Simulation summary

| formula | space group | system | method | remark | result |
|---|---|---|---|---|---|
| InAlP2 | Pna2_1, no. 33 | - | HSEsol | - | electronic permittivity 8.14; lowest optical vibration at Γ 65 cm⁻¹; highest vibration at Γ, with the longitudinal shift 476 cm⁻¹ |
| TaV2S6 | P2_1/m, no. 11 | - | r2SCAN+rVV10 | - | magnetic moment 0.33 μB per atom |
| CsSmHgTe3 | Cmcm, no. 63 | - | HSE06 with spin-orbit coupling where it matters, over all directions | without spin-orbit coupling | electron effective mass 0.32 electron masses |
| TlBiCu4W2O12 | P2_12_12_1, no. 19 | temperature: 300 | Boltzmann equation in PET-OMat, on a structure that the potential relaxed and DFT didn't | - | share of the lattice thermal conductivity that is tunnelling between modes at 300 K by the Boltzmann equation in a learned potential 39.86 %; share of the heat-carrying phonons' scattering that is by four-phonon collisions at 300 K by the Boltzmann equation in a learned potential 8.3 %; free path beyond which half of the heat is carried at 300 K by the Boltzmann equation in a learned potential 27.5 nm; lattice thermal conductivity along a at 300 K by the Boltzmann equation in a learned potential 0.56 W/(m K); lattice thermal conductivity along b at 300 K by the Boltzmann equation in a learned potential 0.92 W/(m K); lattice thermal conductivity along c at 300 K by the Boltzmann equation in a learned potential 1.03 W/(m K) |